First-principles data

Task: estimate the HSE06 result for a Cd substitutional on Al (12-fold site) in Al₆Ir₅ (C2/m, monoclinic) (1-in-18 replacement).
Answer: D(E) averaged from about 0.4 eV below to about 0.4 eV above E_F 0.196 states/eV per atom

Q: What does r2SCAN give for a Sn substitutional on Fe in Al₃Fe₂Si (Fd3̄m, cubic) (1-in-8 replacement)?
A: The ΔE_sub is 3.5 eV.

Task: estimate the PBEsol result for a neutral Al-on-La antisite in LaInAl (P-6m2) (36-atom cell, from the pure elements) (remark: doubtful: the cell's symmetry or starting geometry may have kept it from a lower structure).
Answer: defect formation enthalpy ΔH_f 2.3 eV

Task: estimate the WC result for a (0001)-oriented slab of Ca (approximately 13 Å thick).
Answer: E_vac − E_F 2.8 eV

Q: What does HSE06 give for Mg₂O₃Sr(1 0 0) surface (Immm, orthorhombic) (film 8.3 angstroms in thickness)?
A: The computed E_gap is 3.1 eV.

Task: estimate the rev-vdW-DF2 result for GaInSe3 (Cmc21).
Answer: hole effective mass (harmonic mean over directions) 0.579 mₑ

Task: estimate the MVS result for Re substituting for Y in fergusonite YNbO4 (C2/c) (1 in 8).
Answer: net spin magnetization integrated over the cell 1.987 Bohr magnetons and maximum spin magnetic moment on a single atom 1.699 Bohr magnetons

Task: estimate the PBEsol result for AgMo₆(0 0 1) surface (Fmmm, orthorhombic) (film 15.8 angstroms in thickness).
Answer: E_vac − E_F 4.7 eV

Q: What does r2SCAN+SOC give for ordered TiPtS₁.₅Se₂.₅ (Pm, monoclinic)?
A: The D(E) averaged from about 0.4 eV below to about 0.4 eV above E_F is 0.213 states/eV per atom.

Task: estimate the r2SCAN result for the (110) surface of Sc4FeGa3 (P4/mmm) (11.3 Å film).
Answer: mean nearest-neighbour distance 2.784 angstrom, film thickness (nucleus to nucleus) 9.309 angstrom and shortest interatomic distance 2.508 angstrom

Task: estimate the HSE06 result for Mn substituting for Fe in Fr3FeF6 (Fm-3m) (1 in 4) (remark: doubtful).
Answer: computed largest eigenvalue gap in the neighborhood of the Fermi level 2.502 eV and computed energy separation between the highest filled and lowest empty states 2.502 eV

Task: estimate the optPBE-vdW result for CeGaO₃(0 0 1) surface (Pnma, orthorhombic) (film 8.1 angstroms in thickness).
Answer: D(E) averaged from about 0.2 eV below to about 0.2 eV above E_F 1.141 states/eV per atom, spin polarization near the Fermi level 84.49 % and maximum spin magnetic moment on a single atom 0.616 Bohr magnetons

Task: estimate the r2SCAN result for CoCu₆Ni₃Pt₂ (Cm, monoclinic).
Answer: density ρ 11.59 g/cc, mean nearest-neighbour distance 2.477 angstrom, unit cell dimension a 5.221 angstrom, unit-cell edge length b 8.470 angstrom, c-axis lattice parameter 6.649 angstrom and angle β between the conventional lattice vectors a and c 101.3 deg

Task: estimate the vdW-DF3-opt1 result for CuSScSe(1 0 0) surface (C2/m, monoclinic) (film 18.6 angstroms in thickness).
Answer: computed E_gap 0.8 eV

Task: estimate the HSEsol result for Pt₄Si(1 0 0) surface (P4/nmm, tetragonal) (film 7.9 angstroms in thickness).
Answer: computed E_gap 0.0 eV

Task: estimate the r2SCAN result for La₄Sn₃Y(1 0 0) surface (I4/mcm, tetragonal) (film 12.4 angstroms in thickness).
Answer: mean nearest-neighbour distance 3.209 angstrom, film thickness (nucleus to nucleus) 11.39 angstrom and shortest interatomic distance 3.112 angstrom